Calculated properties

perovskite cell of 8 CaTiO<sub>3</sub> units with co-substitution of 1 Ca by Y and 1 Ti by Al, single quasirandom supercell with P1 symmetry at zero stress, pseudocubic axes a, b, c from shortest to longest; r2SCAN+rVV10 (remark: this method missed its lab check; the cell is polar, so this may be a frozen ferroelectric's response); soft phonon frequency for polarization along a: 83 cm^-1; frequency of the b-polarised soft phonon: 110 cm^-1; soft-mode frequency (E ∥ c): 128 cm^-1; Δε<sub>soft</sub>/ε<sub>ion</sub> along a: 0.57; relative contribution of the soft mode to the lattice dielectric constant along b: 0.28; fractional soft-mode contribution to ε<sub>ion</sub> along c: 0.33
InGaZnO<sub>4</sub> (amorphous, quench rate = 3 K/ps), nearest metal to an H on metal at an O vacancy holding two H (charge 0); LAK ΔSCF on r2SCAN geometries (remark: not checked against measurements; a learned potential made the glass); mean shift in Zn 2p core-electron binding energy (ΔCEBE) across 4 sites where the atom is zinc, measured from that element's average in the defect-free film: 0.07 eV; lowest Zn 2p binding energy shift among 4 Zn sites with respect to the Zn average in the defect-free film: -0.07 eV; Zn 2p core-level shift (CLS) from the mean Zn 2p BE of the defect-free film, maximum across the 4 sites that are Zn: 0.18 eV; Zn 2p ΔBE spread (1σ over the 4 selected sites that are Zn): 0.11 eV
cubic Cu (Fm-3m), pair of substitutional sulfur atoms on the Cu sublattice, supercell with 108 lattice sites; r²SCAN (remark: this method missed its lab check on indium's pairs in Cu and Ag; the two sharing one site, which wasn't tried, may be lower; the interaction reaches far, so further shells and periodic images may matter); maximum binding energy among the configurations examined (attraction positive): 0.376 eV
interstitial oxygen in amorphous indium gallium oxide (In:Ga = 1:1), at a site where it rests at charge 0 as a peroxide ion, with O bonded to In at 2.24 Å, In at 2.39 Å, In at 2.63 Å, and O bonded to In at 2.13 Å, In at 2.17 Å, Ga at 2.34 Å; DD-PBE0 (remark: a learned potential made the glass; not checked against measurements, and a related check on crystals missed; one site in one model); trap depth E<sub>c</sub> − E<sub>t</sub> (0/2-): 1.49 eV; trap level E<sub>t</sub> − E<sub>v</sub> (0/2-): 2.01 eV
amorphous phase of In-Ga-Zn-O with 2:3:1 cation stoichiometry, Zn atom (bonded to 4 O; 3.99 Å from the defect) at interstitial H (charge +1; as a hydroxyl; nearest metals In at 2.7 Å, In at 2.8 Å, In at 2.9 Å, In at 2.9 Å and In at 3.0 Å); r²SCAN (remark: such values missed their lab check; a learned potential made the glass); ⁶⁷Zn NMR quadrupolar coupling parameter C_Q: 29.1 MHz; asymmetry parameter of the nuclear quadrupole interaction: 0.60
(2×1)-reconstructed Si(100) surface with each dimer atom capped by one Cl, surface Cl atom (bonded to Si; 0.2 Å below the adsorbate-free surface's top heavy atom) beside reacted Zr(NMe2)4 (split into C6H18ClN3Zr (with Cl from the slab, with no bond to the surface) and C2H6N (on Si)), surface concentration Γ = 0.85 nm⁻²; HSE06 ΔSCF on r2SCAN+rVV10 geometries (remark: its lab check passed, but had no case like this; other products may be lower); Cl 2p3/2 XPS binding energy referred to the vacuum level of the surface before adsorption and calibrated to a single measured peak: 204.54 eV
adsorbed CHC(C)O on Mo(321); rev-vdW-DF2; net QTAIM charge on the adsorbate: -2.08 e; work function change upon adsorption at one adsorbate per 1.11 nm²: 0.13 eV; highest harmonic vibrational frequency of the adsorbate: 2929 cm^-1
bixbyite In<sub>2</sub>O<sub>3</sub> (Ia-3), F substituting for O paired with N substituting for O, charge +1, spin 1/2, about C1 symmetry, nucleus: In with 5 O at 2.09 to 2.21 Å and 1 N at 2.54 Å, 2.54 Å from the atom with the most spin; DD-PBE0 on HSE06 geometries (remark: the sign means little, as η is near 1); ¹¹⁵In nuclear quadrupole coupling constant: -122 MHz
bare iridium(111), reaction BuSH → SBu* + H* (by S-H scission; BuSH = butanethiol), slab cell with a surface area of 1.02 nm²; r2SCAN+rVV10; S–H separation at the saddle point for the bond that breaks: 1.67 Å; minimum possible magnitude of the transition state's imaginary frequency: 673 cm^-1; ZPE correction to the transition-state energy, relative to the separated reactants: -0.15 eV
bare ruthenium(0001), (diisopropylamino)silane adsorbed, slab cell with a surface area of 1.01 nm²; RPBE//r2SCAN+rVV10 (remark: not checked against measurements; a lower, reacted state exists); ΔE<sub>ads</sub> for the molecularly adsorbed state (negative = stable): 0.67 eV
gas-phase reaction AsH2(SiMe3) → AsH + SiHMe3; CCSD(T)//PBE0-D3(BJ) (remark: not checked against measurements); ΔH<sub>rxn</sub> at 298 K: 181.9 kJ mol⁻¹
am-Ga<sub>2</sub>O<sub>3</sub>, O atom (bonded to 3 Ga; 2.96 Å from the defect) (the higher in coupling of 2 such) at an O vacancy (charge 0; the missing O was bonded to 3 Ga; nearest metals Ga at 1.2 Å, Ga at 1.9 Å, Ga at 2.5 Å, Ga at 3.3 Å and Ga at 3.4 Å); HSE06 on r2SCAN geometries (remark: such values missed their lab check; a learned potential made the glass; includes a lasting rearrangement of the glass); ¹⁷O NMR quadrupolar coupling parameter C_Q: 5.62 MHz
rutile TiO<sub>2</sub> with 1 Zn_Ti and 1 V_O per 16-f.u. cell, energetically most favorable arrangement found, stress-free monoclinic cell (Cm); GGA-PBEsol (remark: not checked against measurements); lowest non-acoustic phonon frequency at the gamma point (47-atom cell, LO-TO splitting omitted): 52 cm^-1; highest long-wavelength optical phonon frequency (47-atom cell, no longitudinal-transverse splitting): 849 cm^-1
reaction AlCpCl* → AlCl* + (Cp)* on Al/Ni-terminated NiAl(110); r2SCAN+rVV10//rev-vdW-DF2 (remark: the same calculation in rev-vdW-DF2 missed its lab check); activation energy from the adsorbed reactant: 0.27 eV
a 6-atom Nb cluster on monolayer h-BN, unreacted with the surface; GGA-PBEsol (remark: the same calculation in r2SCAN+rVV10 missed its lab check); energy of the heaped or upright form less the flat-lying form: -1.21 eV
w-GaN:Yb with Yb at 4.17% of cation sites, unstressed, disorder represented by a single Ga<sub>46</sub>Yb<sub>2</sub>N<sub>48</sub> quasirandom cell; HSE (remark: not checked against measurements); electromechanical coupling coefficient k_t²: 2.2 %
zinc-blende GeSi (F-43m), La on Ge's site; G0W0@r2SCAN + r2SCAN relaxation energies (remark: not converged with the cell's size; less sure for a partly filled d or f shell; a charge may not be stable; not checked against measurements); trap level E<sub>t</sub> − E<sub>v</sub> (+/0): 0.39 eV; trap level E<sub>t</sub> − E<sub>v</sub> (0/-): 0.52 eV
oxygen vacancy near the interface of (0001)-oriented Al<sub>0.25</sub>Ga<sub>0.75</sub>N with Al<sub>2</sub>O<sub>3</sub>, a-Al<sub>2</sub>O<sub>3</sub>/Al<sub>0.25</sub>Ga<sub>0.75</sub>N(000-1) N-face, interface 2, 1.1 Å into the a-Al<sub>2</sub>O<sub>3</sub>, site bonded to 3 Al; TASK (remark: one site in one model; the glass itself may hold the carrier; the defect moves or rebonds away from this site; the same calculation in HSE06 missed its lab check); thermodynamic charge transition level ε(0/-1) referenced to the Al<sub>0.25</sub>Ga<sub>0.75</sub>N valence band maximum: 3.61 eV
amorphous phase of In-Ga-Zn-O with 1:2:1 cation stoichiometry, O atom (bonded to 3 Ga; 2.36 Å from the defect) at an O vacancy holding two H (charge +2; as one H on metal and a hydroxyl; the missing O was bonded to 2 In, 1 Ga and 1 Zn; nearest metals Zn at 2.0 Å, Ga at 2.1 Å, In at 2.5 Å, In at 2.9 Å and Ga at 3.2 Å); r²SCAN (remark: such values missed their lab check; a learned potential made the glass); ¹⁷O NMR quadrupolar coupling parameter C_Q: 5.51 MHz; asymmetry parameter of the nuclear quadrupole interaction: 0.42
amorphous phase of In-Ga-Zn-O with 1:4:1 cation stoichiometry, O atom (neighbours Ga at 1.88 Å (which has 4 O), Ga at 2.00 Å (5 O), Ga at 2.14 Å (6 O); 2.95 Å from the defect) at an O vacancy (charge +1; the missing O was bonded to 1 In and 1 Ga; nearest metals Ga at 1.9 Å, In at 1.9 Å, Ga at 2.7 Å, Zn at 3.0 Å and Ga at 3.6 Å); HSE06 on r2SCAN geometries (remark: a learned potential made the glass; this form is never the stable one in HSE06); local s spin magnetization inside the PAW sphere: 0.003 electrons; p spin population ρ<sub>p</sub> inside the atom's PAW sphere: 0.037 electrons
Pt substituting for Se in free-standing monolayer 2H-WSe<sub>2</sub>; rev-vdW-DF2 (remark: such values missed their lab check); trap level E<sub>t</sub> − E<sub>v</sub> (0/-): 1.71 eV; trap depth E<sub>c</sub> − E<sub>t</sub> (0/-): -0.11 eV; Fermi-level position of the 0/-1 charge-state transition, with the vacuum level as zero: -3.61 eV
AlN; RPBE//rev-vdW-DF2 (remark: not checked against measurements); harmonic formation free energy at 200 °C relative to solid Al and gaseous N<sub>2</sub> at 1 bar: -0.941 eV atom⁻¹; harmonic formation free energy at 300 °C relative to solid Al and gaseous N<sub>2</sub> at 1 bar: -0.887 eV atom⁻¹; harmonic formation free energy at 400 °C relative to solid Al and gaseous N<sub>2</sub> at 1 bar: -0.833 eV atom⁻¹
initially bare CoSi2(111), ending in a Si-Co-Si trilayer, after adsorbing 24.6 H per nm², reaction H(g) → H(surface), A = 1.10 nm² per surface cell; r2SCAN+rVV10 (remark: not checked against measurements; a rebuilt layer, which a real surface needn't reach); average reaction energy from zero to this coverage: -2.46 eV
vacant N site near the interface of Si<sub>3</sub>N<sub>4</sub> on both polar faces of Al<sub>0.25</sub>Ga<sub>0.75</sub>N, 3.3 Å into Al<sub>0.25</sub>Ga<sub>0.75</sub>N from interface 2, N-polarity (000-1) face of Al<sub>0.25</sub>Ga<sub>0.75</sub>N touching Si<sub>3</sub>N<sub>4</sub>, 1 bonds to Al and 3 to Ga; HISS (remark: one site in one model; not converged with the cell's size; the same calculation in HSE06 missed its lab check); effective electron correlation energy, U_eff, of the defect in charge state +2: -0.39 eV